Calculated properties

Within DFT-PBEsol, In2Au2Sn (P-3m1) (remark: doubtful) is found to have a N(E) within ~0.2 eV of E_F of 0.362 states/eV per atom.
Within DFT-HSE06, TiCu3In2 (P4/mmm) is found to have a N(E) within ~0.2 eV of E_F of 0.251 states/eV per atom, a DOS spin polarization near E_F of 6.76 % and a maximum local spin moment of 0.720 μ_B.
V2Ru3In intermetallic (P4/mmm, no. 123) was studied in rev-vdW-DF2, where its N(E) within ~0.2 eV of E_F equals 1.009 states/eV per atom.
Within r2SCAN+rVV10+SOC, ZrCu2Ga intermetallic (Fm-3m, no. 225) (-2.25% axial strain along [111] at fixed cross-section) is found to have a N(E) within ~0.2 eV of E_F of 0.274 states/eV per atom, an average band velocity magnitude at E_F of 7.981 10⁵ m/s, an energy relative to the unstrained structure of 5.777 meV/atom and a stress along the uniaxial loading direction (positive for tension) of -5.985 GPa.